Calculated properties

formula  system  functional  remark  result
the aqueous oxidation of the Ge-Si bond of GeH(GeH3)(SiH3)-SiH3 (a cluster model of SiGe) by peracetic acid  3 further explicit waters, etchant at 1 mol/L, one-step oxidation  ωB97M-V/SMD//B3LYP-D4  this method missed its lab check; ωB97M-V's barriers for Ge and SiGe are far above those from measured etch rates  Gibbs energy barrier at 25 °C (largest rise from the reactants or any minimum reached first) 110.2 kJ/mol; log10 of the Eyring rate per bond in s⁻¹ (25 °C, 1 mol/L of etchant) -6.5; log10 of the second-order Eyring rate constant per bond in L mol⁻¹ s⁻¹ (25 °C, dilute limit) -6.5
Si-Si bond cleavage in SiHF$_{2}$-SiH$_{3}$ (a cluster model of silicon) by OH⁻ in aqueous solution  explicit solvation by 3 further H2O, 1 mol dm⁻³ etchant, by an associative mechanism  DLPNO-CCSD(T)/CBS//B3LYP-D4 plus ωB97M-V/SMD solvation  this method missed its lab check  Gibbs energy barrier at 25 °C (largest rise from the reactants or any minimum reached first) 48.7 kJ/mol; log10 of the Eyring rate per bond in s⁻¹ (25 °C, 1 mol/L of etchant) 4.3